Compound	Space group	Theory	Phonon MFP at 50% of cumulative κ_L at 600 K from the Boltzmann transport equation with r2SCAN [nm]	Four-phonon (4ph) share of scattering among the phonons responsible for heat transport at 600 K from the Peierls–Boltzmann equation in r2SCAN [%]
SrZrP2	R-3m	DFT-r2SCAN	13.0	11.0